DFT results

When FeMn3Ti4 (Im-3m) is calculated with r²SCAN, the B_0 is 60 GPa. We ran r²SCAN on InLi3P2 (I-42d) and found that its B_0 is 47 GPa. When Hf3CdB4 (P-6m2) is calculated with r²SCAN, the B_0 is 169 GPa. We ran r²SCAN on GaNi18O38 (R-3) and found that its B_0 is 66 GPa.